## orthorhombic Cs2MnS2 (space group Ibam, no. 72)
r²SCAN results
net moment: 0.0 μB/atom

## rhombohedral BiSbSi2Se6 (space group R3, no. 146)
optB88-vdW results
net moment: 0.0 μB/atom